Computed values

We ran a mean-field microkinetic model on rev-vdW-DF2 (worse than guessing on published processes) on an AB-type thermal ALD process for Ru on Ru(0001) (A = Ru(DMPD)2, B = N<sub>2</sub>H<sub>4</sub>) (doses: 10 Pa for 2 s then 100 Pa for 10 s, with 5 s purges, dmpd: 2,4-dimethylpentadienyl) (remark: this model missed its lab check; the model has no sink for the precursor's carbon, so any that stays limits growth; self-limited growth, with solid C favoured) and found that its net Ru growth per cycle (300 °C) is 1.2 atoms/nm².